Calculated properties

Formula  Symmetry  System  Method  Result  experiment
Pa3Er3Ba4Ra2O18  No. 12  -  r2SCAN+rVV10  density ρ 8.30 g cm⁻³; E_hull (compound itself excluded from the hull) 3 meV/atom  -
nickel(II) hydride  No. 225  -  r2SCAN meta-GGA  E_f 0.1 eV per atom  -
Tl3Ir5Te10  C2/m  -  r2SCAN meta-GGA  E_f -0.3 eV per atom  -
triberyllium diphosphide  No. 122  -  r2SCAN meta-GGA  density ρ 2.24 g cm⁻³; E_hull (compound itself excluded from the hull) -93 meV/atom; cohesion energy 3.97 eV per atom  Be3P2 (α, Ia-3): density = 2.25 g/cm³
caustic potash  No. 36  -  the Bethe-Salpeter equation (on r2SCAN's bands)  E_b^BSE (lowest singlet exciton) 1.061 eV; E(first bright exciton) − E(S_1) 233 meV; energy of the first non-dark singlet exciton relative to the lowest singlet 233 meV; total oscillator strength f_tot of the first bright exciton 1.74 per nm³; oscillator strength of the first bright exciton along its strongest polarization direction 5.2 per nm³; energy of the lowest singlet exciton relative to the lowest triplet 216.2 meV  -
MnPb2O4  No. 114  -  r2SCAN+U  density ρ 8.28 g cm⁻³; E_hull (compound itself excluded from the hull) 4 meV/atom  -
PtSrSb  No. 187  -  r2SCAN meta-GGA  shear modulus 28 GPa; modulus of elasticity 73 GPa  -
ZnIn22SnO32  P-42m  wavelength: 555, thickness: 200  DFT (PBEsol)  color coordinate b* -5; CIELAB chroma 6; total solar absorptance of a smooth, flat surface 74 %; luminous transmittance in daylight (200 nm film) 14 %; width of the energy window where the principal components of Re ε differ in sign 0.00 eV; reflectance difference between polarizations at 555 nm 0 points  -
Cr2SiO5  P-1  temperature: 600  Boltzmann equation in r2SCAN  average phonon linewidth-to-frequency ratio at 600 K from the Boltzmann transport equation with r2SCAN 1.52 %; relative coherence contribution to the lattice thermal conductivity at 600 K (BTE, r2SCAN) 5.26 %  -
ScLuTe2  No. 166  -  r2SCAN meta-GGA  computed band gap 0.0 eV  -
WMn2Si  No. 225  -  r2SCAN meta-GGA  density ρ 11.25 g cm⁻³; E_hull (compound itself excluded from the hull) 127 meV/atom; cohesion energy 4.91 eV per atom; DOS(E_F) 0.25 per eV per atom  -
Cd4Ge3SiAs8  No. 81  -  r2SCAN+rVV10  E_f -0.1 eV per atom  -
ZrSeS  No. 156  -  r2SCAN+rVV10  magnetization M 0.0 μB/atom  -
Mn6Cu2LiTe9  No. 8  -  DFT (PBEsol)  volume 27 Å³ per atom  -
TlCuO  I41/a  temperature: 900, bands: hse06, carriers: electrons, doping: 19  strained cells' stresses (r2SCAN+U)  longitudinal modulus used as AMSET input 28 GPa  -
AlFeO4H2  No. 6  temperature: 300, grain: 20  Boltzmann equation in PET-OMat, on a structure that the potential relaxed and DFT didn't  isotropic average of the lattice thermal conductivity κ_l at 300 K from MLP-based BTE calculations 12.77 W m⁻¹ K⁻¹; κ_ph at 300 K along the most thermally conductive direction, from the BTE using a machine learning potential (MLP) 15.97 W m⁻¹ K⁻¹; phonon thermal conductivity κ_ph in the direction where it is lowest, from the Boltzmann equation with an ML potential at 300 K 10.49 W m⁻¹ K⁻¹; lattice thermal conductivity anisotropy ratio κ_max/κ_min at 300 K (BTE, machine-learned potential) 1.52; Tr(κ_L)/3 of the isotope-pure crystal at 300 K from the phonon Boltzmann equation with an ML interatomic potential 12.89 W m⁻¹ K⁻¹; mean frequency-normalised phonon linewidth at 300 K from MLIP-based Boltzmann transport 1.24 %  -
Hg7Se2  No. 115  -  r2SCAN+rVV10  ω_p,mid/ω_p,max (principal values) 1; total solar absorptance of a smooth, flat surface 44 %; luminous transmittance in daylight (10 nm film) 29 %; plasmonic figure of merit −ε′/ε″ at 633 nm 0.06; optical reflectivity at a wavelength of 633 nm 54 %; reflectance difference between polarizations at 633 nm 10 points  -
CdMg2Te3  No. 131  -  HSE06 hybrid DFT  computed band gap 2.4 eV  -
BaLaO2  R-3m  -  r2SCAN meta-GGA  density ρ 6.75 g cm⁻³; E_hull (compound itself excluded from the hull) 61 meV/atom; cohesion energy 5.85 eV per atom; DOS(E_F) 0.34 per eV per atom  -
ScTa4C4  I4/m  -  r2SCAN with the coupling to phonons  r2SCAN Sommerfeld coefficient 4.24 mJ/(mol K²)  -
Ti3ON  No. 44  -  r2SCAN meta-GGA  density ρ 5.15 g cm⁻³; E_hull (compound itself excluded from the hull) 56 meV/atom; cohesion energy 6.28 eV per atom; DOS(E_F) 0.68 per eV per atom  -
TiCrN2  No. 141  -  r2SCAN meta-GGA  highest magnetic moment on any atom 2.28 Bohr magnetons; saturation magnetization 0.71 T; absolute DOS spin polarization at E_F 21 %; ferromagnetic stabilization energy relative to the lowest competing magnetic order 61 meV per magnetic atom  -
CdCu2SiS4  No. 7  -  r2SCAN's bands fitted to HSE06's (with spin-orbit coupling)  HSE06+SOC band gap of the bands used (negative for band overlap) 2.54 eV  -
LaOSe  P21/c  -  HSE06 hybrid DFT  computed direct gap E_g^dir 2.09 eV  -
TiPt2O6  No. 58  -  r2SCAN+U  shear modulus 105 GPa; modulus of elasticity 274 GPa  -
Ge2B2O7  No. 12  -  HSE06 hybrid DFT  magnetization M 0.0 μB/atom  -
Sc4O5F2  No. 108  (1 0 1) surface plane  r2SCAN meta-GGA  γ_surf 1.2 J/m^2  -
Nb3ZrN4  No. 187  spin-orbit: if heavy  r2SCAN meta-GGA  lowest principal value of ρ_e-ph at 300 K from r2SCAN with any correction for spin-orbit interaction 25.95 micro-ohm cm; resistivity along the most resistive direction divided by that along the least resistive (r²SCAN, any spin-orbit correction included) 1.23; ρ_ph(77 K) from Ziman's resistivity formula 1.72 micro-ohm cm; (1/ρ)(dρ/dT) of the phonon-limited resistivity at 300 K in r2SCAN with any SOC correction 0.464 % per K; electron transport relaxation time τ_tr at 300 K (Drude model, r2SCAN, incl. any SOC correction) 15.7 fs; Drude plasma frequency from r2SCAN, SOC-corrected where applicable 3.35 eV  -
Ti7B10N2  No. 166  -  r2SCAN meta-GGA  volume 9 Å³ per atom  -
Sc3NaS4  No. 166  -  r2SCAN+rVV10  E_f -2.1 eV per atom  -
AuAgK2  No. 51  -  r2SCAN+rVV10  width of the energy window where the principal components of Re ε differ in sign 0.00 eV; CIELAB chroma 9; lightness index L* 66; color coordinate a* 4; color coordinate b* -8; minimum plasma frequency over polarization directions 1.41 eV  -
Ga3In2O6N  No. 186  temperature: 300  Boltzmann equation in r2SCAN  mean phonon thermal conductivity at 300 K calculated with the r2SCAN functional 20.5 W m⁻¹ K⁻¹; lowest principal lattice thermal conductivity at 300 K from the phonon Boltzmann equation with r2SCAN force constants 15.39 W m⁻¹ K⁻¹; anisotropy factor κ_lat(max)/κ_lat(min) at T = 300 K from the BTE with the r2SCAN meta-GGA 1.50; average phonon linewidth-to-frequency ratio at 300 K from the Boltzmann transport equation with r2SCAN 1.35 %; relative coherence contribution to the lattice thermal conductivity at 300 K (BTE, r2SCAN) 1.43 %  -